When Sb at the N position in wurtzite aluminium nitride [#186] (charge +3, spin 3/2, about C3v symmetry, nucleus: Al with 3 N at 1.82 to 1.83 Å and 1 Sb at 2.55 Å, 2.55 Å from the atom with the most spin, mean of 3 alike) is calculated with PBEsol on HSE06 geometries (remark: the ground state is unsure; the isotropic part lacks core polarization), the ²⁷Al isotropic hyperfine coupling constant is -0.50 MHz and the ²⁷Al anisotropic hyperfine constant b (A∥ = a + 2b) is 3.90 MHz. We ran PBEsol on HSE06 geometries on interstitial Ir in α-Al2O3 [R-3c] (charge +2, spin 1/2, about Ci symmetry, nucleus: Al with 6 O at 1.82 to 2.08 Å, 2.87 Å from the atom with the most spin, mean of 2 alike) (remark: the isotropic part lacks core polarization) and found that its ²⁷Al isotropic hyperfine coupling constant is -2.84 MHz and its ²⁷Al anisotropic hyperfine constant b (A∥ = a + 2b) is 0.59 MHz.